Computed values

r2SCAN+rVV10 run on amorphous SiAlON (32.1 at.% Si, 8.5 at.% Al, 23.7 at.% O and 35.6 at.% N) (remark: a learned potential made the glass; this method failed its lab check; its conductivities tend to be low) finished: Allen-Feldman thermal conductivity at 300 K = 1.27 W m⁻¹ K⁻¹, thermal diffusivity at 300 K = 0.609 mm²/s
r2SCAN+rVV10 run on amorphous Si52Li23B16La9 oxide (remark: a learned potential made the glass) finished: harmonic lattice specific heat CV at 100 K = 0.270 kJ/(kg K), harmonic lattice specific heat CV at 150 K = 0.415 kJ/(kg K), harmonic lattice specific heat CV at 200 K = 0.534 kJ/(kg K), harmonic lattice specific heat CV at 250 K = 0.632 kJ/(kg K), harmonic lattice specific heat CV at 300 K = 0.713 kJ/(kg K), harmonic lattice specific heat CV at 400 K = 0.834 kJ/(kg K)
r2SCAN+rVV10 run on amorphous aluminum niobium oxide (Nb/(Al+Nb) = 0.39) (remark: a learned potential made the glass; this method failed its lab check; its conductivities tend to be low) finished: Allen-Feldman thermal conductivity at 100 K = 0.455 W m⁻¹ K⁻¹, Allen-Feldman thermal conductivity at 150 K = 0.673 W m⁻¹ K⁻¹, Allen-Feldman thermal conductivity at 200 K = 0.836 W m⁻¹ K⁻¹, Allen-Feldman thermal conductivity at 250 K = 0.955 W m⁻¹ K⁻¹, Allen-Feldman thermal conductivity at 400 K = 1.16 W m⁻¹ K⁻¹, Allen-Feldman thermal conductivity at 500 K = 1.22 W m⁻¹ K⁻¹
a learned potential run on amorphous SiYTiON (18.1 at.% Si, 17 at.% Y, 2.6 at.% Ti, 52.9 at.% O and 9.3 at.% N) finished: density = 3.891 g/cm3, number density = 75.051 atoms/nm³, ⟨CN_cation⟩ = 5.267
r2SCAN+rVV10 run on amorphous tantalum scandium oxide (Ta0.88Sc0.12O2.38) (remark: a learned potential made the glass) finished: harmonic lattice specific heat CV at 500 K = 0.366 kJ/(kg K), harmonic lattice specific heat CV at 600 K = 0.379 kJ/(kg K)
r2SCAN+rVV10 run on amorphous Se-As-In (29 at.% As and 17 at.% In, balance Se) (remark: a learned potential made the glass) finished: electronic dielectric constant = 8.93, static dielectric constant (electronic + ionic) = 16.1
HSE06 run on amorphous magnesium silicon titanium oxide (Si/(Mg+Si+Ti) = 0.44, Ti/(Mg+Si+Ti) = 0.1) (remark: a learned potential made the glass) finished: calculated Eg (with band tails) = 4.580 eV
r2SCAN+rVV10 run on amorphous HfSiON (35.2 at.% Hf, 2.2 at.% Si, 37.5 at.% O and 25 at.% N) (remark: a learned potential made the glass) finished: density = 9.635 g/cm3, E-modulus = 158.807 GPa, ⟨CN_cation⟩ = 5.872, average distance between bonded atoms = 2.113 Å, energy of formation from the elements = -2.835 eV/atom
r2SCAN+rVV10 run on amorphous Ca19.8O56.1Al19Si2.7Mg2.4 (remark: a learned potential made the glass; this method failed its lab check; its conductivities tend to be low) finished: Allen-Feldman thermal conductivity at 300 K = 1.03 W m⁻¹ K⁻¹, thermal diffusivity at 300 K = 0.466 mm²/s
r2SCAN with HSE06's shift run on amorphous Si59Zn22Al19 oxide (remark: a learned potential made the glass) finished: calculated optical band gap (Tauc) = 4.856 eV, refractive index (633 nm) = 1.564
HSE06 run on amorphous ZnSnO3, substitutional Zr impurity at the Sn site, mean value for the sites sampled (remark: this method failed its lab check; a learned potential made the glass) finished: (+/0) defect level above the top of the valence band = 0.51 eV, donor ionization energy (+/0) = 2.00 eV
r2SCAN+rVV10 run on amorphous HZO (Hf:Zr = 89:11) (remark: a learned potential made the glass) finished: density = 9.023 g/cm3, E-modulus = 148.822 GPa, ⟨CN_cation⟩ = 6.460, average distance between bonded atoms = 2.111 Å, energy of formation from the elements = -3.714 eV/atom
HSE06 run on amorphous WO3, substitutional Ti impurity at the W site, mean value for the sites sampled (remark: this method failed its lab check; a learned potential made the glass) finished: acceptor ionization energy (0/-) = 2.21 eV, (0/-) defect level below the bottom of the conduction band = 1.56 eV, (-/2-) defect level above the top of the valence band = 1.19 eV, (-/2-) defect level below the bottom of the conduction band = 2.58 eV, (0/2-) defect level above the top of the valence band = 1.70 eV, (0/2-) defect level below the bottom of the conduction band = 2.07 eV
r2SCAN+rVV10 run on amorphous Si61Bi26Ga13 oxide (remark: a learned potential made the glass) finished: density = 4.399 g/cm3, E-modulus = 58.485 GPa, ⟨CN_cation⟩ = 4.261, average distance between bonded atoms = 1.850 Å, energy of formation from the elements = -2.466 eV/atom
r2SCAN+rVV10 run on amorphous HfScAlON (23.5 at.% Hf, 11.7 at.% Sc, 3.9 at.% Al, 42 at.% O and 18.9 at.% N) (remark: a learned potential made the glass) finished: mean Born charge of Al = 2.92 e, mean Born charge of Hf = 4.76 e, mean Born charge of N = -3.10 e, mean Born charge of O = -2.57 e, mean Born charge of Sc = 3.76 e
r²SCAN run on amorphous InGaZnO4, substitutional La impurity at the In site, mean value for the sites sampled (remark: the same calculation in HSE06 failed its lab check; a learned potential made the glass) finished: (+/0) defect level above the top of the valence band = -0.05 eV